{"formula": "indium gallium aluminum nitride InGa₃Al₂N₆", "sg": "P3m1", "case": "neutral Va(N) defect (site 4 of 6), 36-atom supercell", "xc": "DFT (r2SCAN)", "remark": "doubtful", "total spin magnetic moment of the cell [μB]": 0.125, "largest atomic spin magnetic moment [μB]": 0.017}
{"formula": "Mg₂NiAg intermetallic", "sg": "Fm3̄m", "case": "(110) facet, thickness t = 11.1 Å", "xc": "DFT (r2SCAN)", "mean NN distance [Å]": 2.678, "slab thickness between the outermost nuclei [Å]": 9.151, "minimum interatomic distance [Å]": 2.564}